amorphous 1:3:2 indium-gallium-zinc oxide, Zn atom (neighbours O at 1.91, 2.01, 2.07 and 2.08 Å; nearest metal Ga at 3.08 Å; 2.51 Å from the defect) at interstitial H (charge +1; as a hydroxyl; nearest metals Zn at 2.5 Å, Zn at 2.5 Å, In at 2.6 Å, In at 2.7 Å and In at 2.8 Å) by r2SCAN meta-GGA (remark: not checked against measurements; a learned potential made the glass; without the cell's charged background, about 0.2 eV higher per unit of positive charge; with the core hole its sign may differ) → Zn 1s binding energy shift in the initial-state approximation, relative to the Zn mean in the pristine film 0.39 eV, initial-state ΔBE(Zn 1s) vs. the same atom without the defect 0.53 eV
reaction Ru(chd)(CO)3* → Ru(chd)(CO)2* + CO* on Al/Ru-terminated RuAl(110), chd: 1,3-cyclohexadiene by harmonic transition-state theory on RPBE//rev-vdW-DF2 (remark: the barrier may be too low, as DFT didn't follow the whole path) → lg(k_fwd/s⁻¹) at 200 °C 11.5, lg(k_fwd/s⁻¹) at 300 °C 11.7, lg(k_fwd/s⁻¹) at 400 °C 11.9, log10 of the reverse rate constant in s⁻¹ at 300 °C, per site at unit coverages 0.5, log10 of the probability of reaction per surface impingement from the gas at 300 °C 0.0
HCOOH* → HCOO* + H*, Ir(111), 2.5 Me-amd nm⁻² precoverage, 1.61 nm² cell, Me-amd: N,N'-dimethylacetamidinate by optB88-vdW//rev-vdW-DF2 (remark: not checked against measurements) → reaction energy relative to isolated adsorbed species, without coadsorbate interactions -0.46 eV
aqueous conversion of [Ba(HO2)(H2O)8]⁺ (capped square antiprismatic, singlet, ligand bound by 1 OH, protonated at coordinated O) to [Ba(H2O2)(OH)(H2O)7]⁺ (capped square antiprismatic, singlet, ligand bound by 1 OH, protonated at O and coordinated O), balanced by liquid water; ligand, in any protonation state: peroxide by ωB97M-V/SMD//B3LYP-D4 with no outer waters (remark: not checked against measurements) → ΔG°(25 °C) 2.5 kJ/mol
α-quartz SiO₂(0001) with 9.7 geminal silanols per nm², 9.7 per nm² of which had OH swapped for Cl, recoil ejection of OSiCl3 from the surface, recoil group: whole OSiCl₃, direction: outward normal, surface attachment: 1 O-Si bond, depth of group's O below highest atom: 2.95 Å, cell: 1.44 nm², temperature: 0 K by r2SCAN meta-GGA (remark: not checked against measurements) → E_removal (neutral OSiCl₃ to infinite separation, unrelaxed) 5.68 eV
PbF₂ bulk [Fm-3m], etch reaction PbF2(s) + HCOOH(g) → PbF(HCOO)(g) + HF(g) by r²SCAN+rVV10 → ΔE_rxn per atom removed (overall reaction) 2.28 eV
reactant complex for gas-phase abstraction from MoF₅ by SiCl₃ to give MoF₄ and SiCl₃F, spin multiplicity 3 by PW6B95-D3(BJ)//ωB97X-D3(BJ) (remark: not checked against measurements) → enthalpy minus the summed enthalpies of the isolated reactants, all at 298 K -26.0 kJ/mol
Ge dangling bond (backed by two Si and one Ge) with N in place of the Ge near the interface of SiO2 on relaxed Si0.5Ge0.5(001), in the Si₀.₅Ge₀.₅, 0.5 Å away from interface 2 by HSE06 hybrid DFT (remark: one site in one model; not checked against measurements) → passivation reaction energy (negative if exothermic) exchanging atoms with N2 molecules and Ge (Fermi level at mid-gap of Si0.5Ge0.5) -0.58 eV
hafnium oxide [Pca2₁], carbon incorporated on the oxygen sublattice, O site surrounded by 4 Hf atoms averaging 2.18 Å away, m_tot(q = -1) = 1 μB, m_tot(q = -2) = 0 μB by DD-r²SCAN → double acceptor level (-1/-2) above E_v 3.59 eV, double acceptor level (-1/-2) below E_c 3.29 eV
self-standing CeO₂(110) film of 8 cationic layers derived from the bulk Fm-3m fluorite structure, with 2 adsorbed HCl per face in a 42 Å² surface unit cell by r²SCAN+rVV10 (remark: not checked against measurements; sensitive to the arrangement of H) → avg. bond length (cation layer no. 1 from the higher-vacuum-level surface) 2.348 Å, avg. bond length (cation layer no. 2 from the higher-vacuum-level surface) 2.356 Å, avg. bond length (cation layer no. 3 from the higher-vacuum-level surface) 2.352 Å, avg. bond length (cation layer no. 4 from the higher-vacuum-level surface) 2.349 Å, avg. bond length (cation layer no. 5 from the higher-vacuum-level surface) 2.349 Å, avg. bond length (cation layer no. 6 from the higher-vacuum-level surface) 2.352 Å
Ge(100)-(2×1), with one SH and one H on each dimer, and every SH on the same side of the row, reaction S-H* + TiCl4 → S-TiCl3* + HCl (first ligand exchange), 1.28 nm² cell by transition-state theory on HSE06-D3(BJ)//r²SCAN+rVV10 with a ωB97M-V cluster correction (remark: r2SCAN+rVV10 missed its lab check on barriers) → log10 of the rate constant in s⁻¹ from the adsorbed state at 300 °C 4.8, log10 of the rate constant in s⁻¹ from the adsorbed state at 400 °C 6.0
reaction Mo(N(CH3)2)4* → Mo(N(CH3)2)3* + N(CH3)2* on Si-terminated tetragonal MoSi2(112) precovered with 4.8 H per nm², in-plane cell area 1.65 nm² by optB88-vdW//rev-vdW-DF2 (remark: the same calculation in rev-vdW-DF2 missed its lab check on clean surfaces' barriers; the saddle has no imaginary mode on a rigid slab; the surface itself rearranges; any barrier to entering the layer is left out) → E_TS relative to the gas-phase reactant -2.78 eV
attack of OH⁻ on SiF₃-OHf(OH)₃ (a cluster representing hafnium silicate) that breaks the Si–O bond in water, associative pathway, 3 additional explicit waters, etchant concentration 1 mol/L by ωB97M-V/C-PCM//B3LYP-D4 (remark: this method missed its lab check; includes the metal's uptake of water; the metal may hold too few waters; forms with a further bridge, which can be much lower, were left out) → G(reactant complex) − G(separated reactants) at 25 °C -127.9 kJ/mol, free energy of TS1 (Si–O formation with H transfer) relative to the isolated reactants at 25 °C -109.3 kJ/mol, relative Gibbs energy of intermediate 1 (adduct, 25 °C, separated reactants = 0) -138.2 kJ/mol, Gibbs energy ΔG at 25 °C of transition state 2 (2 hydrogen transfers) referenced to infinitely separated reactants -92.2 kJ/mol, second-intermediate free energy referenced to the free reactants (adduct, 25 °C) -118.7 kJ/mol, Gibbs free energy of TS3 (Si–O bond formation with H transfer) relative to the separated reactants at 25 °C -99.8 kJ/mol
indium gallium oxide (amorphous, 1 In per 2 Ga), Ga atom (with a share of the trapped electrons; neighbours O at 1.86, 1.89 and 1.91 Å; nearest metal Ga at 2.67 Å; 1.63 Å from the defect) at an O vacancy (charge 0; the missing O was bonded to 3 Ga; nearest metals Ga at 1.6 Å, Ga at 1.7 Å, Ga at 2.3 Å, Ga at 2.9 Å and Ga at 3.1 Å) by r²SCAN ΔSCF (remark: not checked against measurements; a learned potential made the glass) → Ga 2p BE shift vs. mean Ga BE of the defect-free film -0.33 eV
free-standing ZrO₂ slab (parent phase: polar orthorhombic Pca21, orientation: (001), cation layers: 12), c-axis polarization, 1×2 surface periodicity, positive face gaining and negative face losing 1 O²⁻ per 53 Å² by one-shot HSE06 on r²SCAN+rVV10 orbitals and geometries (remark: not checked against measurements; rough, as the bare film leaves this phase) → energy change ΔE on adding charges to the faces of the bare film, per pair (negative if exothermic) 2.482 eV
IGZO [P2/m], complex of a missing indium atom and aluminum incorporated on the zinc sublattice, ordered-cation cell, In site, coordination number 6 (O), d_avg = 2.19 Å, M = 1 μB (q = +1), M = 2 μB (q = 0), metastable at q = +1 by HSE06 hybrid DFT (remark: the same atoms are lower as another defect; may be a broken-symmetry spin state; one charge is never the lowest (negative U); the spin is unsure; the carrier changes its orbital on the way; from an extrapolated curve; such barriers missed their lab check, and real ones can be far lower) → nonradiative hole capture barrier in the Marcus approximation, charge state 0 before capture 0.09 eV
amorphous 1:1:4 indium-gallium-zinc oxide, H on metal at an O vacancy holding one H (charge -1; with two electrons trapped on metals) by LAK on r²SCAN geometries (remark: such values missed their lab check, which had only other elements; a learned potential made the glass; most sites may ionize in a larger cell; some sites include a lasting rearrangement of the glass; most sites are probably less stable than at charge +1) → ²H NQCC magnitude abs(C_Q), averaged over the 9 sites where it is bonded to 2 Zn 0.065 MHz, ²H NQCC magnitude abs(C_Q), averaged over the 3 sites where it is bonded to 3 Zn 0.047 MHz
indium gallium oxide (amorphous, 2 In per 1 Ga), In atom (with a share of the trapped electrons; neighbours O at 2.14, 2.15, 2.24, 2.37 and 2.50 Å; nearest metal In at 2.77 Å; 2.98 Å from the defect) at interstitial H (charge -1; as a hydroxyl; nearest metals Ga at 2.4 Å, In at 2.7 Å, In at 2.8 Å, Ga at 2.8 Å and In at 3.0 Å) by r2SCAN meta-GGA (remark: such values missed their lab check, which had only other elements; a learned potential made the glass; it may ionize in a larger cell; metals trap two of the electrons, and in HSE06 such forms are almost never as stable as charge +1) → ¹¹⁵In nuclear quadrupole coupling constant (C_Q) -217 MHz, asymmetry η_Q of the quadrupole coupling tensor 0.16
tungsten [Im-3m], Mn solute atom at the (110) surface, Mn line density of one atom per 8.2 Å of ledge, unreconstructed vicinal (5 4 -1) face with ledges along [1-11] and terraces 11.6 Å across by DFT (PBEsol) (remark: the same calculation in r2SCAN+rVV10 missed its lab check) → E_terrace − E_step (total energies at the most stable site of each kind, positive if the step is preferred) 0.30 eV, change in step energy per unit length on moving Mn from the terrace to the step -36 meV/Å, log₁₀ of the step/terrace Boltzmann population ratio per site at 25 °C (lowest-energy site of each, dilute limit) 5.0, log₁₀ of the step/terrace Boltzmann population ratio per site at 200 °C (lowest-energy site of each, dilute limit) 3.1, log₁₀ of the step/terrace Boltzmann population ratio per site at 400 °C (lowest-energy site of each, dilute limit) 2.2
amorphous Ga2O3, Ga atom (bonded to 5 O; 3.26 Å from the defect) at interstitial H (charge +1; as a hydroxyl; nearest metals Ga at 2.5 Å, Ga at 2.5 Å, Ga at 2.6 Å, Ga at 2.8 Å and Ga at 2.8 Å) by HSE06 on r²SCAN geometries (remark: such values missed their lab check; a learned potential made the glass) → NQCC C_Q for Ga-71 18.5 MHz
wurtzite-phase ZnO(10-10) carrying 3.0 terminal OH/nm², 3.0 bridging OH/nm² and 3.0 H₂O/nm², reaction O-H* + AlCl3 → O-AlCl2* + HCl (first ligand exchange), A = 1.34 nm² per surface cell by ωB97M-V//r²SCAN+rVV10 (remark: not checked against measurements) → E_rxn at the most stable site found (separated products vs. separated reactants) -1.99 eV
4H-silicon carbide [P6₃mc], gold incorporated on the silicon sublattice, 4H polytype, charge +1, spin 1, on the hexagonal site of Si, about Cs symmetry, nucleus: C with 3 Si at 1.86 Å and 1 Au at 2.12 Å, 3.47 Å from the atom with the most spin by PBEsol on HSE06 geometries (remark: the ground state is unsure) → carbon-13 contact hyperfine coupling 11.9 MHz, anisotropic ¹³C HFC A_aniso (A∥ = A_iso + 2A_aniso) 13.5 MHz, site spin magnetisation (Voronoi-cell integration) 0.320 electrons
bilayer CaI₂ with parallel AbC AbC stacking, stacking listed bottom to top, anions in uppercase by HSE06 on r²SCAN+rVV10 geometries (remark: not checked against measurements) → VBM at Γ relative to the vacuum level above -7.357 eV, wavefunction weight on layer 1 from the bottom at the valence band edge E_v 50 %, wavefunction weight on layer 2 from the bottom at the valence band edge E_v 50 %, CBM energy at the M point referenced to the top-surface vacuum level -2.465 eV, wavefunction weight on layer 1 from the bottom at the conduction band edge E_c 50 %, wavefunction weight on layer 2 from the bottom at the conduction band edge E_c 50 %
short-circuited VN(111)/Zn₀.₆₇Mg₀.₃₃O(0001)/VN(111) capacitor with a wurtzite film and N-terminated electrodes, 8 cation layers thick, ordered alloy with minority cations in zigzag chains, rock-salt VN strained to match the film, abrupt interfaces, single domain by LDA on r²SCAN+rVV10 geometries (remark: the same calculation in r2SCAN+rVV10 missed its lab check; an electrode reconstructed; a band edge may be pinned at the Fermi level; includes any change in the interface's bonding) → change in electron barrier height on polarisation reversal (pointing away from the electrode minus towards it) -0.37 eV
wurtzite AlN [P63mc], Cr on Al's site, charge +2, spin 1/2, about Cs symmetry, nucleus: Cr with 4 N at 1.79 to 1.81 Å, part of the defect and with the most spin by r²SCAN on HSE06 geometries (remark: not checked against measurements) → ⁵³Cr quadrupole coupling constant -27.8 MHz
lone HCl molecule on free-standing graphene with a one-ring nanopore of six missing atoms by rev-vdW-DF2 on r²SCAN+rVV10 geometries (remark: r2SCAN+rVV10 missed its lab check on the few such cases measured; the molecule can also react with the sheet) → physical adsorption energy (negative = energetically favorable) -0.249 eV
otherwise clean Ge(111)-2×2 with adatoms, reaction F* + H* → HF(g) (recombinative desorption) at an adatom and the nearest rest atom (Ge-F and Sn-H), 1.66 nm² cell by r²SCAN+rVV10 (remark: not checked against measurements) → energy of reaction to the separated products 0.78 eV, reaction energy ΔE before by-product desorption, products adsorbed 0.53 eV, desorption energy of the gas-phase product 0.24 eV
cubic scandium oxide [Ia-3], magnesium incorporated on the scandium sublattice, Sc site surrounded by 6 O atoms averaging 2.12 Å away, m_tot(q = +1) = 2 μB, m_tot(q = 0) = 1 μB by DD-r²SCAN (remark: the same atoms are lower as another defect; from an extrapolated curve; such barriers missed their lab check, and real ones can be far lower) → classical barrier to hole trapping by the defect in charge state 0, from configuration-coordinate curves 0.01 eV, nonradiative hole capture barrier in the Marcus approximation, charge state 0 before capture 0.02 eV
amorphous 10:1:1 indium-gallium-zinc oxide, O atom (neighbours Ga at 1.92 Å (which has 4 O), In at 2.10 Å (6 O), In at 2.13 Å (5 O); 2.61 Å from the defect) at interstitial H (charge -1; as H on metal; nearest metals Ga at 1.6 Å, In at 2.9 Å, In at 3.1 Å, Zn at 3.2 Å and In at 3.3 Å) by r2SCAN meta-GGA (remark: such values missed their lab check; a learned potential made the glass; the structure isn't a minimum in HSE06; usually not the lowest form at this charge) → C_Q(¹⁷O) 5.59 MHz, asymmetry η_Q of the quadrupole coupling tensor 0.10
gallium zinc oxide (amorphous, 1 Ga per 2 Zn), O atom (bonded to 1 Ga and 2 Zn at 1.82 to 1.98 Å), sample 7, generated by quenching, no defect introduced by r2SCAN meta-GGA (remark: such values missed their lab check; a learned potential made the glass; the sign means little, as η is near 1) → C_Q(¹⁷O) 4.87 MHz, asymmetry η_Q of the quadrupole coupling tensor 0.91
adsorbate-free Pt(111) surface, ordered monolayer of the alcohol C10H5F17O (R-OH → RO* + ½ H2, R = 1H,1H,2H,2H-perfluorodecyl), coverage 3.75 molecules nm⁻², 1 per surface cell by BEEF-vdW on rev-vdW-DF2 geometries (remark: this kind of calculation missed its lab check; such changes were mostly too negative) → overlayer-induced change in work function ΔW 0.47 eV
interstitial O atom near the interface of a HfO₂ layer on Si(001), 6.5 Å into the amorphous HfO2 from interface 1, the upper (001) face of Si against HfO2, bonded to 3 Hf + 1 O at charge 0, bonded to 3 Hf at charge -2 by HSE06 hybrid DFT (remark: one site in one model; its depth differs with its charge) → net spin moment, q = -2 0.00 μB, length of the shortest bond formed by the O atom, with Hf, charge state -2 1.934 Å, IAO-based partial atomic charge on O at total charge -2 -0.72 e